Calculated properties

- tetragonal Hg$_2$CuBSe$_4$ [No. 82]: HSE06 with spin–orbit coupling intrinsic charge-carrier density (n$_i$, 300 K) 1.4e+13 cm^-3, intrinsic charge-carrier density (n$_i$, 600 K) 2.4e+16 cm^-3, intrinsic charge-carrier density (n$_i$, 900 K) 4.2e+17 cm^-3
- orthorhombic AuCdCsS$_2$ [No. 67], 197Au Mössbauer spectrum: r²SCAN+rVV10 nuclear quadrupole splitting of Au -5.85 mm/s, V$_{zz}$ at the Au nucleus -53.7 ×10²¹ V/m², EFG asymmetry (Au) 0.41
- rhombohedral Ir$_3$La$_8$Te$_4$Se [No. 166]: r²SCAN+rVV10 V$_{zz}$ at the Ir nucleus -8.74 ×10²¹ V/m², EFG asymmetry (Ir) 0.43, unsigned quadrupole coupling constant (QCC) of Ir 172 MHz, highest Ir NQR frequency 88.8 MHz
- monoclinic RaMn$_2$O$_9$P$_2$ [No. 5]: r²SCAN with spin–orbit coupling anisotropy field 1.7 T
- α-quartz GeO$_2$, oxygen divacancy ($\mathrm{V_{O}}$–$\mathrm{V_{O}}$): HSE06 hybrid DFT total magnetic moment in charge state 0 0 μ_B, total magnetic moment in charge state -1 1 μ_B
- CsSi(P2O7)F [P21]: r2SCAN meta-GGA per-axis rms displacement of Cs atoms from equilibrium at 298 K 0.139 angstrom, per-axis rms displacement of Si atoms from equilibrium at 298 K 0.080 angstrom, per-axis rms displacement of P atoms from equilibrium at 298 K 0.079 angstrom, per-axis rms displacement of O atoms from equilibrium at 298 K 0.102 angstrom, per-axis rms displacement of F atoms from equilibrium at 298 K 0.109 angstrom
- FeRhCu [P4/nmm]: r²SCAN with spin–orbit coupling Fe orbital magnetic moment (spin quantization axis along c) 0.053 μ_B, Rh orbital magnetic moment (spin quantization axis along c) 0.053 μ_B, Cu orbital magnetic moment (spin quantization axis along c) 0.002 μ_B, μ$_{orb}$ of Fe (spins ∥ a) 0.056 μ_B, μ$_{orb}$ of Rh (spins ∥ a) 0.066 μ_B, μ$_{orb}$ of Cu (spins ∥ a) 0.002 μ_B
- tetragonal CdCu$_2$SiS$_4$ [No. 121]: GW (G0W0 from r²SCAN) calculated E$_g$^dir 2.31 eV, calculated electronic band gap E$_g$ with SOC included 2.28 eV, calculated minimum direct band gap with spin-orbit coupling 2.28 eV; vs experiment: CdCu2SiS4 (orthorhombic, Pmn21): band gap = 2.45 eV; CdCu2SiS4 (wurtz-stannite, Pmn21): band gap = 2.45 eV (300 K, indirect)
- monoclinic PtPd$_2$Ca$_2$ [No. 15]: r2SCAN meta-GGA V$_{zz}$ at the Pt nucleus -16.0 ×10²¹ V/m², EFG asymmetry (Pt) 0.10
- hexagonal Ni$_5$Lu [No. 191]: r²SCAN with spin–orbit coupling Lu orbital magnetic moment (spin quantization axis along c) -0.009 μ_B, μ$_{orb}$ of Lu (spins ∥ a) -0.009 μ_B
- tetragonal GaAuAg$_6$ [No. 123], 197Au Mössbauer spectrum: r2SCAN meta-GGA nuclear quadrupole splitting of Au 0.09 mm/s, V$_{zz}$ at the Au nucleus 0.81 ×10²¹ V/m², EFG asymmetry (Au) 0.00
- monoclinic Sn$_4$PtCa [No. 11]: r2SCAN meta-GGA V$_{zz}$ at the Pt nucleus -2.43 ×10²¹ V/m², EFG asymmetry (Pt) 0.21